Computed values

t-HfO$_2$ (001) slab in vacuum (P42/nmc, 8 cation layers), indices w.r.t. 3.6×3.6×5.2 Å cell, O swapped for 2 F on both sides, 2× per side per 25 Å² by PBEsol on r2SCAN+rVV10 geometries (remark: not checked against measurements; it may have no barrier to the lower form; only metastable) => surface energy γ (mean of both faces, relative to the crystal and free HF and H2O at 0 K) -0.73 J/m^2, energy with respect to the bulk monoclinic (P21/c) phase and isolated HF and H$_2$O molecules at 0 K -9.1 meV per cation, substitution energy per O replaced with 2 F, relative to the clean slab, with HF as reactant and H$_2$O as by-product (negative if exothermic) -1.723 eV